Calculated properties

hydrolysis of Si(OSiH3)2F–OSiH3 (a cluster mimicking SiO2) at the Si–O bond promoted by H2SO4(aq), associative route in 1 M pre-associated etchant with 3 extra explicit solvent waters
functional: LC-ωPBE-D3(BJ)/SMD//B3LYP-D4
remark: this method missed its lab check
Gibbs energy of the product complex relative to the separated reactants (25 °C): 42.7 kJ/mol

Cl in place of one N atom 2.1 Å below the TiN(100) surface
functional: r2SCAN+rVV10 on rescaled rev-vdW-DF2 geometries
remark: the same calculation in rev-vdW-DF2 missed its lab check on pure metals
substitution energy (Cl taken from gaseous HCl minus ½ H2, N returned to gaseous NH3 minus 3/2 H2): 5.24 eV
segregation energy (from the like site 4.3 Å deep, negative if this site is favored): 0.56 eV

free-standing wurtzite (P6_3mc) GaN(0001) slab with 5 cation layers, clean surface
functional: PBEsol on r2SCAN+rVV10 geometries
remark: not checked against measurements; unsure, as the film's gap is nearly or fully closed in r2SCAN+rVV10; it may have no barrier to the lower form; only metastable
vacuum level at the polarization's positive face minus that at its negative face: -2.37 eV

amorphous mixed oxide of indium, gallium and zinc in the atomic proportions 2:1:2, Zn atom (bonded to 4 O; 3.46 Å from the defect) at interstitial H (charge -1; as H on metal; nearest metals Zn at 1.6 Å, Ga at 1.8 Å, In at 3.0 Å, Zn at 3.5 Å and In at 3.5 Å)
functional: DFT-r2SCAN
remark: not checked against measurements; a learned potential made the glass; usually not the lowest form at this charge; includes a lasting rearrangement of the glass; without the cell's charged background, about 0.2 eV higher per unit of positive charge; with the core hole its sign may differ
initial-state Zn 1s binding-energy shift (relative to its element's mean in the defect-free film): 0.40 eV
initial-state Zn 1s binding-energy shift (relative to the same atom without the defect): -0.01 eV

antipolar orthorhombic (Pbca) Hf0.5Zr0.5O2 with Lu on 6.25% of the cation sites and compensating vacancies on 1.56% of the O sites, stress-free, one quasi-random Hf15Zr15Lu2O63 cell
functional: DFT-PBEsol
remark: not checked against measurements
shortest edge of the pseudocubic cell: 5.018 Å
middle edge of the pseudocubic cell: 5.082 Å
longest edge of the pseudocubic cell: 5.240 Å

CHCCCH2CHCO* on Rh(211)
functional: r2SCAN+rVV10//rev-vdW-DF2
remark: the same calculation in rev-vdW-DF2 missed its lab check; the slab's lower magnetic state isn't used
formation energy (against CH4(g), H2O(g) and H2(g)): 6.56 eV

gas-phase dissociative ionization e⁻ + Zr(NMe2)2 → Zr(NMe2)⁺ (rearranged) + NMe2 + 2 e⁻
functional: ωB97M-V//ωB97X-D3(BJ)
remark: not checked against measurements; a ground state's spin is unsure; spin-contaminated
thermochemical threshold energy at 0 K: 9.49 eV

amorphous mixed oxide of indium, gallium and zinc in the atomic proportions 4:1:1, In atom (with a share of the trapped electrons; neighbours O at 2.18, 2.21, 2.27 and 2.55 Å; nearest metal In at 2.73 Å; 3.71 Å from the defect) at an O vacancy holding one H (charge -1; as H on metal; the missing O was bonded to 3 In and 1 Zn; nearest metals Zn at 1.6 Å, In at 2.1 Å, In at 2.2 Å, In at 3.6 Å and In at 3.7 Å)
functional: LAK ΔSCF on r2SCAN geometries
remark: not checked against measurements; a learned potential made the glass; it may ionize in a larger cell; metals trap two of the electrons, and in HSE06 such forms are almost never as stable as charge +1; includes a lasting rearrangement of the glass; without the cell's charged background, about 0.2 eV higher per unit of positive charge
core-level In 3d binding-energy shift (relative to its element's mean in the defect-free film): -0.14 eV

reaction SiH3OC(CH3)(CHC(CH3)(O))* → acac* + SiH3* on Sc/Si-terminated ScSi(010) (axes c < a < b), acac: acetylacetonate
functional: r2SCAN+rVV10//rev-vdW-DF2
remark: the same calculation in rev-vdW-DF2 missed its lab check; the program warned about an electronic state; a lower, chelated state may have been missed; it probably has a faster way to split
activation barrier from the adsorbed reactant: 0.27 eV

the second intermediate in the aqueous cleavage of the Si-O bond of SiF3-OAs(OH)2 (a cluster model of arsenic-doped oxide) by OH⁻, 3 further explicit waters, etchant at 1 mol/L, associative path; at this point: adduct
functional: B3LYP-D4/C-PCM
Si-O distance (bond to the leaving group): 1.757 Å

aqueous [CrF3(H2O)3], octahedral, quartet
functional: B3LYP-D4/C-PCM with 12 explicit outer waters
mean bond length from Cr to F: 1.901 Å
mean bond length from Cr to water: 2.031 Å
number of hydrogen bonds donated to the outer waters: 6
number of hydrogen bonds accepted from the outer waters: 4

2-atom Cu cluster on bare hexagonal La2O3(0001), lowest-energy isomer identified, without surface reaction
functional: DFT-PBEsol
remark: the same calculation in r2SCAN+rVV10 missed its lab check
binding energy per atom against isolated adatoms (positive if bound): 0.98 eV
energy to detach one atom as an isolated adatom: 1.95 eV
energy per atom relative to the bulk metal: 1.85 eV
binding energy per atom against free atoms (positive if bound): 2.22 eV

Si vacancy near the interface of coherently strained Si0.75Ge0.25 on a Si(001) substrate, d = 3.4 Å into Si from interface 1, 4 bonded Si neighbours
functional: TASK
remark: one site in one model; one charge is only metastable; the same calculation in HSE06 missed its lab check
transition level above valence band of Si0.75Ge0.25 (+2/+1): -0.32 eV

elementary step CH2CNH* + * → CH2CN* + H* on NiSi2(111) with Si termination
functional: optB88-vdW//rev-vdW-DF2
remark: the same calculation in rev-vdW-DF2 missed its lab check
activation barrier from the adsorbed reactant: 1.52 eV
energy of the transition state relative to the gas-phase reactant: -0.47 eV

Bi-alloyed W(110), with a top-layer Bi fraction of 0.25
functional: RPBE
remark: the added element's arrangement is assumed
work function: 4.03 eV

amorphous Si3N4 with 4.3 NH2 and 4.3 NH per nm², reaction [C11H19O2]* + HfCp(NMe2)3 → NMe2* + [C11H19O2]Hf(C5H5)(NMe2)2 (HfCp(NMe2)3 = (cyclopentadienyl)tris(dimethylamido)hafnium) at a full inhibitor layer of 2,2,6,6-tetramethyl-3,5-heptanedione (enol) (bound by Hthd + NH2* → C11H19O2* + NH3; 1.7 per nm²), 1.16 nm² cell, gas at 10 Pa
functional: transition-state theory on ωB97M-V//r2SCAN+rVV10
remark: not checked against measurements; from a constrained structure, not a true saddle; its edge-sharing tetrahedra may be unusually reactive; one patch of a glass that a learned potential made; the slab has a lower form; with estimated vibrations
log10 of the rate constant of the reaction from the adsorbed state in s⁻¹ (250 °C): -60.8

PbTaS2 (P6_3/mmc), structure optimized with r2SCAN
functional: HSE06 + Boltzmann transport with a constant mean free path
remark: the same calculation in r2SCAN missed its lab check; may not be converged; so anisotropic that a polycrystal's value can lie far from the mean
ordinary weak-field Hall coefficient at 295 K (negative if electron-like) (field along a): 10.6 ×10⁻¹⁰ m³/C
ordinary weak-field Hall coefficient at 295 K (negative if electron-like) (field along c): 6.21 ×10⁻¹⁰ m³/C
ordinary weak-field Hall coefficient at 295 K (negative if electron-like) (averaged over directions): 9.14 ×10⁻¹⁰ m³/C

gaseous Si(iBu)Cl3, name: trichloro(isobutyl)silane
functional: binary-encounter-Bethe (BEB) theory on Hartree-Fock orbitals with an ωB97M-V threshold
remark: not checked against measurements
peak total electron-impact ionization cross section: 21.6 Å²
electron energy at the peak of the ionization cross section: 74 eV

gas-phase electron–SiHBrI collision process yielding the SiBrI⁺ fragment ion, a neutral H atom and 2 free electrons
functional: ωB97M-V//ωB97X-D3(BJ)
remark: not checked against measurements
thermochemical threshold energy at 0 K: 10.94 eV

amorphous indium-zinc oxide (2:1 In:Zn), O atom (bonded to 3 In and 1 Zn; 3.44 Å from the defect) at interstitial H (charge -1; as a hydroxyl; nearest metals Zn at 2.6 Å, In at 2.7 Å, In at 2.8 Å, Zn at 2.9 Å and In at 3.1 Å)
functional: DFT-r2SCAN
remark: such values missed their lab check; a learned potential made the glass; it may ionize in a larger cell; metals trap two of the electrons, and in HSE06 such forms are almost never as stable as charge +1
quadrupole coupling C_Q of ¹⁷O: 1.35 MHz
field-gradient asymmetry η: 0.63

gas-phase dissociation RhCp(CO)(py) → RhCp(CO) + pyridine, py: pyridine
functional: PBE0-D3(BJ)//ωB97X-D3(BJ)
remark: not checked against measurements; a ground state's spin is unsure
bond dissociation energy at 0 K: 1.51 eV

gaseous BCl2(NHMe), name: dichloro(methylamino)borane
functional: ωB97M-V without VV10//ωB97X-D3(BJ)
dipole moment: 3.01 D

α-tin(II) oxide, Cr at an interstitial site, each chemical potential set to the energy per atom of the pure element
functional: DFT-HSE06
remark: an unsure finite-size correction; a lower state may be missing; a hybrid suits this metal reservoir poorly; not checked against measurements
formation energy with Fermi level in mid gap: 1.51 eV
most stable charge with Fermi level in mid gap: 1 e
formation energy with Fermi level at valence band top (charge +1): 1.33 eV
formation energy with Fermi level at valence band top (charge 0): 1.63 eV

isolated system of one neutral sulfur atom and one neutral gold atom, pair energy minus the sum of the isolated-atom energies, lowest state found
functional: scalar-relativistic MP2
remark: not checked against measurements
interaction energy (1.6 Å apart): 4.667 eV
interaction energy (1.8 Å apart): -0.586 eV
interaction energy (2 Å apart): -2.267 eV

W5Si3 (I4/mcm), Si vacancy, site of multiplicity 4 and symmetry 422
functional: r2SCAN + dilute-defect thermodynamics with r2SCAN vibrations
remark: this method missed its lab check on diffusion in compounds
log10 of the equilibrium concentration per lattice site at 400 °C (stoichiometric crystal): -7.1
log10 of the equilibrium concentration per lattice site at 400 °C (0.2 at.% excess Si): -10.9
log10 of the equilibrium concentration per lattice site at 400 °C (0.2 at.% excess W): -5.6

wurtzite ZnO with Mg on 41.7% of the cation sites, stress-free, one quasi-random Zn28Mg20O48 cell, single domain
functional: DFT-HSE06
remark: the same calculation in r2SCAN+rVV10 missed its lab check
piezoelectric constant d33: 13.3 pm/V
piezoelectric constant d31: -5.9 pm/V
piezoelectric constant d15: -8.7 pm/V
piezoelectric constant d33,f of a clamped film (along c): 7.13 pm/V

the aqueous equilibrium [NbO(C2H3O2)(OH)2(H2O)] + H2O ⇌ [NbO(C2H3O2)(OH)3(H2O)]⁻ + H⁺, ligand, in any protonation state: acetate
functional: ωB97M-V/SMD//B3LYP-D4 with 12 explicit outer waters plus a DLPNO-CCSD(T) correction found without them
remark: the same calculation in ωB97M-V/SMD missed its lab check; the method's mean absolute error on like measurements is 1.9 log units
pKa at 25 °C: 3.2

aqueous-phase ligand exchange between [Zr(OH)4(H2O)2] and C2H8O7P2 yielding [Zr(C2H5O7P2)(OH)(H2O)4] + H2O, ligand, in any protonation state: 1-hydroxyethane-1,1-diphosphonate
functional: PBE0-D3(BJ)/SMD//B3LYP-D4 with no outer waters
remark: not checked against measurements, and ωB97M-V/SMD's mean absolute error on binding constants is 8.1 log units
log10 of the equilibrium constant at 25 °C: 17.3

wurtzite zinc monoxide, complex of substitutional Sn on the Zn site and a vacancy on the Zn sublattice, charge +2, spin 1, about Cs symmetry, nucleus: O with 4 Zn at 1.95 to 1.99 Å, 3.02 Å from the atom with the most spin, mean of 2 alike
functional: DFT-HSE06
net p spin on the atom (in its PAW sphere): 0.029 electrons

EI fragmentation Co(CO)3(NO) + e⁻ → [NO]⁺ + Co(CO)3 + 2e⁻ (gas phase)
functional: ωB97M-V//ωB97X-D3(BJ)
remark: not checked against measurements; spin-contaminated
thermochemical threshold energy at 0 K: 10.92 eV

dried amorphous SiO2, with strained, exposed Si and 1.4 free OH per nm², C atom (bonded to 3 H and Si; C-Si 1.84 Å) of intact adsorbed SiMe3(OEt), coverage 0.69 per nm²
functional: HSE06 ΔSCF on r2SCAN+rVV10 geometries
remark: not checked against measurements; one small patch, and a learned potential made the glass; the surface is metastable, as it has a lower form
core-level C 1s binding-energy shift (relative to C bonded to 3 H and Si in gaseous SiMe3(OEt)): 0.20 eV

gas-phase dissociation Ir(acac)(CO)2⁺ → Ir(acac)(CO)⁺ + CO, acac: acetylacetonato
functional: ωB97M-V//ωB97X-D3(BJ)
remark: not checked against measurements; far from the other functionals
dissociation energy at 0 K: 2.25 eV